Na6O2BrI (space group P4/mmm) (+1% biaxial strain in the (100) plane) was studied in PBE, where its directionally averaged hole effective mass (harmonic mean) equals 1.396 m_0, its elastic strain energy equals 0.747 meV atom⁻¹ and its mean biaxial stress (tension positive) equals 0.614 GPa.

MgO2Zn (space group P3m1) (-3% uniaxial strain along [0001]) was studied in GW (G0W0 from LDA), where its theoretical band-gap energy equals 3.77 eV. In the lab, Mg0.5Zn0.5O (alloy) shows a band gap of 4.5 eV (film).